1. diamond cubic Si (Fd-3m), Sn on Si's site, in its lowest form at each charge: DFT-r2SCAN isotropic elastic dipole in charge state 0 (positive for lattice expansion) 7.1 eV
2. β-AlNi, Ni-site Hf: DFT-r2SCAN (remark: not checked against measurements) diagonal component of the isotropic elastic dipole tensor, P11 = P22 = P33 (positive for lattice expansion) 17.8 eV
3. Al (Fm-3m), Cd on Al's site: DFT-PBEsol (remark: this method missed its lab check) diagonal component of the isotropic elastic dipole tensor, P11 = P22 = P33 (positive for lattice expansion) 3.1 eV
4. zinc-blende SiGe, Si-site N, an ordered alloy, in its lowest form at each charge: DD-r2SCAN (remark: not checked against measurements) isotropic elastic dipole in charge state 0 (positive for lattice expansion) -10.9 eV
5. Rh (Fm3̄m, #225), substitutional Mn impurity: RPBE (remark: the same calculation in PBEsol missed its lab check) diagonal component of the isotropic elastic dipole tensor, P11 = P22 = P33 (positive for lattice expansion) -1.0 eV
6. 3C-SiC (F-43m), Be on Si's site, in its lowest form at each charge: DD-r2SCAN (remark: not checked against measurements) isotropic elastic dipole in charge state -2 with the Fermi level at the VBM (positive for lattice expansion) -0.2 eV
7. cubic ZrN, Zr-site Re: DFT-PBEsol (remark: not checked against measurements) diagonal component of the isotropic elastic dipole tensor, P11 = P22 = P33 (positive for lattice expansion) -7.9 eV
8. Ta (Im-3m), Mn on Ta's site: DFT-PBEsol (remark: this method missed its lab check) diagonal component of the isotropic elastic dipole tensor, P11 = P22 = P33 (positive for lattice expansion) -9.3 eV
9. zinc-blende GaAs, Ga-site B, in its lowest form at each charge: DFT-r2SCAN isotropic elastic dipole in charge state 0 (positive for lattice expansion) -9.7 eV
10. cubic diamond (C), substitutional Sn impurity, in its lowest form at each charge: DFT-HSE06 isotropic elastic dipole in charge state 0 (positive for lattice expansion) 48.5 eV
11. L12 ScAl₃, Sc-site Nb: DFT-r2SCAN (remark: not checked against measurements) diagonal component of the isotropic elastic dipole tensor, P11 = P22 = P33 (positive for lattice expansion) -4.1 eV
12. rock-salt TiC (Fm-3m), Zn on Ti's site: RPBE (remark: not checked against measurements) diagonal component of the isotropic elastic dipole tensor, P11 = P22 = P33 (positive for lattice expansion) 3.4 eV
13. B2 AlRu, Ru-site Pd: DFT-PBEsol (remark: not checked against measurements) diagonal component of the isotropic elastic dipole tensor, P11 = P22 = P33 (positive for lattice expansion) 1.2 eV
14. rock-salt MgO, O-site P, in its lowest form at each charge: DFT-r2SCAN (remark: not checked against measurements) isotropic elastic dipole in charge state -1 with the Fermi level at the VBM (positive for lattice expansion) 25.8 eV
15. diamond-cubic Ge (Fd3̄m, #227), substitutional Ga impurity, in its lowest form at each charge: DD-r2SCAN isotropic elastic dipole in charge state -1 with the Fermi level at the VBM (positive for lattice expansion) 0.3 eV
16. fcc Cu, substitutional Mn impurity: DFT-r2SCAN (remark: the same calculation in PBEsol missed its lab check) diagonal component of the isotropic elastic dipole tensor, P11 = P22 = P33 (positive for lattice expansion) 3.6 eV
17. body-centered cubic W, substitutional In impurity: RPBE (remark: the same calculation in PBEsol missed its lab check) diagonal component of the isotropic elastic dipole tensor, P11 = P22 = P33 (positive for lattice expansion) 7.1 eV
18. delta-TiN, Ti-site Rh: RPBE (remark: not checked against measurements) diagonal component of the isotropic elastic dipole tensor, P11 = P22 = P33 (positive for lattice expansion) 3.5 eV
19. bcc Nb, substitutional Cd impurity: DFT-r2SCAN (remark: the same calculation in PBEsol missed its lab check) diagonal component of the isotropic elastic dipole tensor, P11 = P22 = P33 (positive for lattice expansion) 2.1 eV
20. CaF2-type CoSi₂, Si-site S: RPBE (remark: not checked against measurements) diagonal component of the isotropic elastic dipole tensor, P11 = P22 = P33 (positive for lattice expansion) 0.6 eV
21. bcc Fe (Im3̄m, #229), substitutional Si impurity: RPBE (remark: this method missed its lab check) diagonal component of the isotropic elastic dipole tensor, P11 = P22 = P33 (positive for lattice expansion) 1.7 eV
22. face-centered cubic Au, substitutional Y impurity: DFT-PBEsol (remark: this method missed its lab check) diagonal component of the isotropic elastic dipole tensor, P11 = P22 = P33 (positive for lattice expansion) 8.5 eV
23. NiSi₂ (Fm3̄m, #225), Si-site Ga: DFT-r2SCAN (remark: not checked against measurements) diagonal component of the isotropic elastic dipole tensor, P11 = P22 = P33 (positive for lattice expansion) 1.0 eV
24. α-Ti (P63/mmc), Zr on Ti's site: DFT-PBEsol (remark: this method missed its lab check) diagonal component of the isotropic elastic dipole tensor, P11 = P22 = P33 (positive for lattice expansion) 4.3 eV